DFT results

Q: What does r²SCAN+rVV10 give for AsSbSnSr<sub>2</sub> [#11] (at a temperature of 600 K)?
A: The phonon thermal conductivity along the a axis is 0.68 W m-1 K-1, the κ<sub>lat</sub> (b axis) is 1.3 W m-1 K-1 and the LTC along the c-axis is 0.84 W m-1 K-1.